Calculated properties

a-SiO₂ (4.1 OH/nm²), surface O atom (bonded to Si, and to C of the adsorbate; 2.2 Å below the adsorbate-free surface's top heavy atom) beside reacted C2H4 (inserted into a surface Si-O bond), θ = 0.69 nm⁻²
functional: r²SCAN on r²SCAN+rVV10 geometries
remark: one small patch, and a learned potential made the glass; the surface is metastable, as it has a lower form; other products may be lower
net Bader charge of the oxygen atom in the ground state: -1.39 e
q_Bader(O) with the core hole (hole charge included): -0.78 e